Computed values

- TiIrGe in P-6m2, #187: OFR2 V/N 15 Å3/atom
- ZrW2C in P63/mmc: PET-OMat-S (machine-learned potential) V/N 15 Å3/atom
- Zr3SiSe in Cmcm, #63: MACE-MPA-0 (machine-learned potential) V/N 20 Å3/atom
- AgIn2NiSb2 in F222: HSE06 V/N 21 Å3/atom
- CaZrSb in P4/nmm, #129: OFR2 V/N 26 Å3/atom
- V3Ta2TiC6 in P4mm, #99: r²SCAN V/N 10 Å3/atom
- SnZrICl5 in P1, #1: PET-OMAD-S (machine-learned potential) V/N 30 Å3/atom
- GaAlN2 in P4/mmm, #123, -1% biaxial strain in the (100) plane: PBEsol+D3(BJ) V/N 9 Å3/atom